formula  symmetry  case  functional  b*  C* (CIE L*C*h)  flat-surface solar absorptance [%]  daylight transmittance at a film thickness of 10 nm [%]  width of the energy window where the principal components of Re ε differ in sign [eV]  800 nm reflectivity contrast between light polarizations [points]
CaMgCd  P4/nmm  wavelength: 800, thickness: 10  PBEsol  12  12  25  45  0.00  6